Computed values

With SevenNet-l3i5 (machine-learned potential), we obtain for a neutral In monovacancy (V<sub>In</sub>) in scandium titanium indium carbide (ScTi<sub>2</sub>InC) (space group No. 123) (supercell size: 30 atoms, reference: pure elements) a defect formation energy of 2.19 eV. With DFT-PBEsol, we obtain for a (110) film of Fe2PtAu (about 8 Å thick, with Cu for the outermost Au) a net moment of 1.59 μB per atom.